| compound | case | method | remark | activation energy relative to the initial point of the path [eV] | energy of the transition state above the separated reactants [eV] | reverse barrier height with respect to the products in their adsorbed state [eV] | overall barrier height, largest energy difference between any state and a later, higher one, counting desorption [eV] |
|---|---|---|---|---|---|---|---|
| low-cristobalite SiO2(101) with 4.9 single silanol groups per square nanometre | reaction Hf-O-H* + TiCl4 → Hf-O-TiCl3* + HCl (next cycle's ligand exchange; following O-H* + HfCl4 → O-HfCl3* + HCl and then O-HfCl3* + H2O → O-HfCl2(OH)* + HCl and then O-HfCl2(OH)* + H2O → O-HfCl(OH)2* + HCl and then O-HfCl(OH)2* + H2O → O-Hf(OH)3* + HCl; the grafted Hf is bonded to one O and one OH of the surface), A = 1.63 nm² per surface cell | ωB97M-V//r2SCAN+rVV10 | r2SCAN+rVV10 missed its lab check on barriers; a lower path may exist; other bonds change too | 1.26 | -0.27 | 0.32 | 1.26 |